DFT results

| Formula | Space group | Functional | Result |
|---|---|---|---|
| La2TaMoN5 (lanthanum tantalum molybdenum nitride) | P2_1 | r2SCAN | plasma frequency 0.78 eV; root mean square (RMS) electron velocity on the Fermi surface 1.66 ×10⁵ m/s; product of resistivity and mean free path 142 ×10⁻¹⁶ Ω m²; minimum unscreened plasma frequency 0.53 eV; largest principal value of ωp 1.04 eV; product of resistivity and electron mean free path along the most favourable axis 82.1 ×10⁻¹⁶ Ω m² |
| AcGaTiO5 | C2/c | r2SCAN | electron effective mass me* at 3° from c 0.81 mₑ; electron effective mass at 3° from the normal to the bc plane 2.9 mₑ; electron effective mass along [010] 3.4 mₑ |